formula	space group	system	theory	remark	result
tantalum niobium vanadium nitride TaNb2VN4	Pmm2	-	HSEsol+SOC	-	near-Fermi-level density of states (DOS, window half-width ≈ 0.2 eV) 0.031 states/eV per atom
WNi2 intermetallic	Immm	-	WC	-	near-Fermi-level density of states (DOS, window half-width ≈ 0.2 eV) 0.605 states/eV per atom; mean Fermi velocity ⟨v_F⟩ 4.137 10⁵ m/s
GeSi5C2	Pmm2	-	SCAN+rVV10	-	near-Fermi-level density of states (DOS, window half-width ≈ 0.2 eV) 0.051 states/eV per atom
BaCuSn	P-6m2	on the lattice of BaAuSn	DFT-LDA	-	near-Fermi-level density of states (DOS, window half-width ≈ 0.2 eV) 0.489 states/eV per atom; mean Fermi velocity ⟨v_F⟩ 4.453 10⁵ m/s
A15 Nb3Pt	Pm-3n	-	GGA-PBEsol	-	near-Fermi-level density of states (DOS, window half-width ≈ 0.2 eV) 1.266 states/eV per atom; Voigt–Reuss–Hill shear modulus 89.26 GPa; aggregate Young's modulus Y (VRH) 236.5 GPa; elastic tensor component C11 410.4 GPa; elastic tensor component C12 131.8 GPa; elastic tensor component C44 65.74 GPa
PdCu2	P-3m1	-	DFT-LDA	-	near-Fermi-level density of states (DOS, window half-width ≈ 0.2 eV) 0.392 states/eV per atom; mean Fermi velocity ⟨v_F⟩ 7.478 10⁵ m/s
AlP	P-6m2	-	r2SCAN-L	-	near-Fermi-level density of states (DOS, window half-width ≈ 0.2 eV) 0.304 states/eV per atom; mean Fermi velocity ⟨v_F⟩ 11.13 10⁵ m/s; ΔE relative to the ZB phase 619.5 meV per atom
D022 TaPd3	I4/mmm	+3% biaxial strain in (001), no Poisson relaxation	WC	-	near-Fermi-level density of states (DOS, window half-width ≈ 0.2 eV) 0.399 states/eV per atom; mean Fermi velocity ⟨v_F⟩ 4.931 10⁵ m/s; strain energy 40.55 meV per atom; ⟨σ_∥⟩ (tension positive) 13.34 GPa
Au2HgGeTe4	I-42m	-	AM05	-	near-Fermi-level density of states (DOS, window half-width ≈ 0.2 eV) 0.151 states/eV per atom
gallium aluminum germanide GaAl2Ge	R3m	-	GGA-PBEsol	-	near-Fermi-level density of states (DOS, window half-width ≈ 0.2 eV) 0.277 states/eV per atom; mean Fermi velocity ⟨v_F⟩ 10.03 10⁵ m/s; Drude plasma energy ħω_p averaged over directions 6.712 eV; in-plane Drude plasma frequency 6.776 eV; ħω_p,c 6.582 eV; ρ_0λ averaged over transport directions 12.66 10⁻¹⁶ Ω m²
Hf2CSi	P63/mmc	-	r2SCAN meta-GGA	-	near-Fermi-level density of states (DOS, window half-width ≈ 0.2 eV) 0.320 states/eV per atom
PbSi3Ge4	R3m	-2.25% biaxial strain in (0001), no Poisson relaxation	r2SCAN meta-GGA	-	near-Fermi-level density of states (DOS, window half-width ≈ 0.2 eV) 0.144 states/eV per atom; strain energy 12.61 meV per atom; ⟨σ_∥⟩ (tension positive) -3.989 GPa
PtRh3 intermetallic	Pmm2	-	HSE06 hybrid DFT	-	near-Fermi-level density of states (DOS, window half-width ≈ 0.2 eV) 1.367 states/eV per atom; mean Fermi velocity ⟨v_F⟩ 3.778 10⁵ m/s
lanthanum palladium silicide LaPdSi	P-6m2	-	r2SCAN meta-GGA	-	near-Fermi-level density of states (DOS, window half-width ≈ 0.2 eV) 0.673 states/eV per atom; mean Fermi velocity ⟨v_F⟩ 4.209 10⁵ m/s; Drude plasma energy ħω_p averaged over directions 4.378 eV; in-plane Drude plasma frequency 5.114 eV; ħω_p,c 2.281 eV; ρ_0λ averaged over transport directions 14.42 10⁻¹⁶ Ω m²
rhodium zinc silicide Rh2ZnSi2	P4/mbm	-	HSE06 hybrid DFT	-	near-Fermi-level density of states (DOS, window half-width ≈ 0.2 eV) 0.309 states/eV per atom
TiS	P63/mmc	+4.5% shear strain between [11-20] and [1-100]	GGA-PBEsol	-	near-Fermi-level density of states (DOS, window half-width ≈ 0.2 eV) 0.514 states/eV per atom; mean Fermi velocity ⟨v_F⟩ 2.797 10⁵ m/s; strain energy 5.523 meV per atom; shear stress τ 3.087 GPa
BaZn3Al intermetallic	I4mm	-	r2SCAN meta-GGA	-	near-Fermi-level density of states (DOS, window half-width ≈ 0.2 eV) 0.558 states/eV per atom; Drude plasma energy ħω_p averaged over directions 4.931 eV; in-plane Drude plasma frequency 4.925 eV; ħω_p,c 4.943 eV; ρ_0λ averaged over transport directions 13.94 10⁻¹⁶ Ω m²; resistivity–mean free path product in the basal plane 13.04 10⁻¹⁶ Ω m²
Mo2Ru3Ag3 intermetallic	Amm2	-	AM05	-	near-Fermi-level density of states (DOS, window half-width ≈ 0.2 eV) 0.661 states/eV per atom
La2Pd2PBiO2	P4mm	under 10 GPa pressure	HSE06 hybrid DFT	-	near-Fermi-level density of states (DOS, window half-width ≈ 0.2 eV) 0.314 states/eV per atom
V3Co	Pm-3n	-	r2SCAN meta-GGA	-	near-Fermi-level density of states (DOS, window half-width ≈ 0.2 eV) 0.668 states/eV per atom
SnHg3Se2Te2	Fmm2	in the unit cell of SnPb3Se2Te2	GGA-PBEsol	-	near-Fermi-level density of states (DOS, window half-width ≈ 0.2 eV) 0.440 states/eV per atom
Ti2ZnGe3	Amm2	-2% biaxial strain in the (100) plane	GGA-PBEsol	-	near-Fermi-level density of states (DOS, window half-width ≈ 0.2 eV) 0.492 states/eV per atom; strain energy 8.186 meV per atom; ⟨σ_∥⟩ (tension positive) -4.502 GPa
ZnZr3	P63/mmc	-	DFT-LDA	doubtful: the average over energy may be far from the value at the Fermi level itself, and can even change the other way	near-Fermi-level density of states (DOS, window half-width ≈ 0.2 eV) 1.137 states/eV per atom
dysprosium vanadium oxide DyV2O6	P-31m	-	GGA-PBEsol	-	near-Fermi-level density of states (DOS, window half-width ≈ 0.2 eV) 1.263 states/eV per atom; spin polarisation in the vicinity of the Fermi level -99.96 %; maximum local spin moment 4.784 μB